{"formula": "CuGeAsTe", "sg": "R3m, #160", "xc": "r2SCAN+rVV10", "density [g/cm³]": 5.81, "energy above competing phases [meV/atom]": 50, "cohesive energy [eV/atom]": 3.48, "states at Fermi level [per eV per atom]": 0.25}
{"formula": "anilite (Cu7S4)", "xc": "r2SCAN", "density [g/cm³]": 5.70, "energy above competing phases [meV/atom]": 6, "cohesive energy [eV/atom]": 3.79, "states at Fermi level [per eV per atom]": 0.39, "measured": "density 5.68 g/cm³ (anilite, X-ray density)"}
{"formula": "Ba3Ca3CuSb2", "sg": "P-62m", "xc": "r2SCAN", "density [g/cm³]": 4.27, "energy above competing phases [meV/atom]": 60, "cohesive energy [eV/atom]": 3.10, "states at Fermi level [per eV per atom]": 0.49}
{"formula": "Zr13Te18", "sg": "P-31m, #162", "xc": "r2SCAN+D3", "density [g/cm³]": 6.85, "energy above competing phases [meV/atom]": 113, "states at Fermi level [per eV per atom]": 0.27}
{"formula": "BaCaSn", "sg": "Pnma, #62", "xc": "r2SCAN", "density [g/cm³]": 4.30, "energy above competing phases [meV/atom]": -58, "cohesive energy [eV/atom]": 3.29}
{"formula": "CsZnAlF6", "sg": "Imma", "xc": "r2SCAN+rVV10", "density [g/cm³]": 4.41, "energy above competing phases [meV/atom]": -38, "cohesive energy [eV/atom]": 4.64}
{"formula": "K3Al12O4N10", "sg": "I-4m2, #119", "xc": "r2SCAN+rVV10", "density [g/cm³]": 3.06, "energy above competing phases [meV/atom]": 96, "cohesive energy [eV/atom]": 5.54, "states at Fermi level [per eV per atom]": 0.03}
{"formula": "YBi7W2Te2O24", "sg": "P1", "xc": "r2SCAN+U", "density [g/cm³]": 8.91, "energy above competing phases [meV/atom]": 28}
{"formula": "Na2Si3O7", "sg": "Cmc2_1, #36", "xc": "r2SCAN", "density [g/cm³]": 2.44, "energy above competing phases [meV/atom]": 6, "cohesive energy [eV/atom]": 5.80}
{"formula": "HfZr2N2Te", "sg": "P6_3/mmc, #194", "xc": "r2SCAN", "density [g/cm³]": 9.34, "energy above competing phases [meV/atom]": 241, "cohesive energy [eV/atom]": 6.35, "states at Fermi level [per eV per atom]": 0.22}
{"formula": "Sc3TiAs4", "sg": "R-3m", "xc": "r2SCAN", "density [g/cm³]": 5.11, "energy above competing phases [meV/atom]": 24, "cohesive energy [eV/atom]": 4.97, "states at Fermi level [per eV per atom]": 0.28}
{"formula": "CuAlSe2", "sg": "Pmc2_1, #26", "xc": "r2SCAN+rVV10", "density [g/cm³]": 4.83, "energy above competing phases [meV/atom]": 12, "cohesive energy [eV/atom]": 4.04, "measured": "CuAlSe2 (chalcopyrite, I-42d): density 4.7 g/cm³"}
{"formula": "Ti4SnC3", "sg": "P6_3/mmc, #194", "xc": "r2SCAN", "density [g/cm³]": 5.76, "cohesive energy [eV/atom]": 6.52, "states at Fermi level [per eV per atom]": 0.326}
{"formula": "Hf4Ta4Si9P3S4", "sg": "P4mm, #99", "xc": "r2SCAN", "density [g/cm³]": 8.32, "energy above competing phases [meV/atom]": 37, "cohesive energy [eV/atom]": 5.96, "states at Fermi level [per eV per atom]": 0.17}
{"formula": "Lu4ZrN4", "sg": "C2/m, #12", "xc": "r2SCAN", "density [g/cm³]": 10.75, "energy above competing phases [meV/atom]": 38, "cohesive energy [eV/atom]": 6.49, "states at Fermi level [per eV per atom]": 0.23}
{"formula": "Sm3IrIn5", "sg": "P-62m, #189", "xc": "r2SCAN", "density [g/cm³]": 8.84, "energy above competing phases [meV/atom]": 69, "states at Fermi level [per eV per atom]": 0.47}